When melt-quenched amorphous La0.65Al0.35Ox is calculated with r²SCAN+rVV10 (remark: a learned potential made the glass), the mean Born effective charge (BEC) on aluminum atoms is 2.64 e, the mean Born effective charge (BEC) on lanthanum atoms is 3.99 e and the mean Born effective charge (BEC) on oxygen atoms is -2.34 e.